DFT results

| compound | symmetry | functional | result |
|---|---|---|---|
| triclinic CoNi$_2$Pt$_6$ | P$\bar{1}$ | r2SCAN | nearest neighbours (Ni–Pt) 2.62 Å; nearest neighbours (Co–Pt) 2.65 Å |
| triclinic LiPb$_2$NiO$_6$ | P1 | r2SCAN+U | nearest neighbours (Ni–O) 1.89 Å; nearest neighbours (Li–O) 1.96 Å; nearest neighbours (Pb–O) 2.10 Å |
| tetragonal Mg$_4$As$_2$O | I4/mmm | r2SCAN | nearest neighbours (Mg–O) 2.04 Å; nearest neighbours (Mg–As) 2.65 Å |
| trigonal TaNb$_3$C$_2$As$_2$ | P3m1 | r2SCAN | nearest neighbours (Ta–C) 2.21 Å; nearest neighbours (Nb–C) 2.23 Å; nearest neighbours (Ta–As) 2.66 Å; nearest neighbours (Nb–As) 2.67 Å |
| C5H4O2N4 | P-1 | r2SCAN+rVV10 | nearest neighbours (H–N) 1.02 Å; nearest neighbours (C–H) 1.07 Å; nearest neighbours (C–O) 1.21 Å; nearest neighbours (C–N) 1.31 Å; nearest neighbours (C–C) 1.36 Å |
| Ti4Pd2N | Fd-3m | r2SCAN | nearest neighbours (Ti–N) 2.15 Å; nearest neighbours (Ti–Pd) 2.56 Å |
| trigonal KAgIrF$_6$ | P312 | r2SCAN | nearest neighbours (Ir–F) 1.95 Å; nearest neighbours (Ag–F) 2.45 Å; nearest neighbours (K–F) 2.66 Å |
| Zn5Bi | P6/mmm | r2SCAN | nearest neighbours (Zn–Zn) 2.62 Å; nearest neighbours (Zn–Bi) 3.12 Å |